Q: What does PBEsol ΔSCF on r2SCAN+rVV10 geometries give for a C atom (bonded to 2 H, C and S) of intact adsorbed BuSH on half-monolayer (2×1) phase of O in triply coordinated sites on Mo(110) (adsorbed at an areal density of 0.89/nm²) (remark: not checked against measurements; at best metastable, as a reacted form is lower)?
A: The core-level C 1s binding-energy shift (relative to C bonded to 2 H, C and S in gaseous BuSH, after adding the adsorbate-free surface's work function) is -0.92 eV.

Q: What does HSE give for Ta on Y's site in rhombohedral YOF in R-3m?
A: The emission bandwidth at 300 K for hole capture by a center of charge +1 is 0.77 eV.